| Crystal | System | Theory | Remark | log10 of the uptake rate ratio of Mo(110) to SiO2 at 150 °C |
|---|---|---|---|---|
| bare molybdenum(110) versus amorphous SiO2, OH coverage 4.1 nm⁻² | initial uptake of tricarbonyl(cycloheptatriene)molybdenum after the inhibitor 3-hexyne (100 Pa; a full layer wherever it stays), 10 Pa precursor partial pressure | transition-state theory on r2SCAN+rVV10 (no better than guessing on published processes) | this method missed its lab check on sticking probabilities; first steps on ideal surfaces, not a film's selectivity; one patch of a glass that a learned potential made; the slab has a lower form; this approach missed its lab check on selectivity; uptake on Mo(110) is rough; uptake on SiO2 may be too low | -18.9 |